DFT results

Crystal  Symmetry  Case  Method  Result
tetragonal FeRh5Ga4  P4/mmm  (1 1 0) face, 4.2 Å slab  BEEF-vdW  magnetization M 0.43 μB per atom
triclinic VO2  P-1  (1 0 0) face, 9.2 Å slab  HSEsol  magnetization M 0.33 μB per atom
tetragonal TaPd2Cu  P4/mmm  (1 1 0) face, 6.0 Å slab  DFT (PBEsol)  E_surf 2.16 J m⁻²
tetragonal Pd15CuIn4  P4/mmm  neutral missing In atom (VIn) (site 2 of 2), 40-atom cell, chemical potentials of the pure elements  DFT (r2SCAN)  formation enthalpy 3.44 eV